unsupported (100) nanosheet comprising 6 cationic layers of orthorhombic Pca21-ZrO2, polar axis along c, 1×2 cell, no passivation, 1 Zr replaced by Y with 1 interstitial H per 51 Å² cell, dopants in the first cation layer / LDA on r2SCAN+rVV10 geometries (remark: the same calculation in r2SCAN+rVV10 missed its lab check; the doped film is only metastable; the doped film is only metastable with the dopants in the middle) / energy of segregation from the film centre (negative if exothermic): -1.448 eV per Y